{"formula": "silanol-terminated SiO2 (α-cristobalite, (101) face) with 4.9 single ≡Si–OH sites per nm²", "case": "C atom (in C4H12NOSi; bonded to 3 H and Si) of the adsorbed product of the step O-SiMe2(NMe2)* + N2O → O-SiMe(NMe2)(OMe)* + N2 (earlier: SiMe2(NMe2)2 binds at O-H and loses NMe2 as HNMe2), adsorbate coverage of 0.61 per nm²", "xc": "HSE06 ΔSCF on r2SCAN+rVV10 geometries", "remark": "not checked against measurements; the product may have lower forms", "C 1s core-level shift with respect to C bound to 3 H and Si in gaseous bis(dimethylamino)dimethylsilane [eV]": 0.83}
{"formula": "m-hafnium oxide", "case": "C_O-C_O complex, charge 0, on the O site with 4 Hf at 2.14 to 2.25 Å and the O site with 3 Hf at 2.04 to 2.14 Å, atom: C with 1 C at 1.39 Å and 3 Hf at 2.16 to 2.39 Å, part of the defect", "xc": "r2SCAN ΔSCF", "remark": "such values missed their lab check", "ΔE_B(C 1s) relative to C_i (q = +4) [eV]": -9.08, "C 1s initial-state CLS vs. C_i (q = +4) [eV]": -7.77, "final-state contribution to the C 1s core-level shift relative to interstitial C in charge state +4 [eV]": -1.31}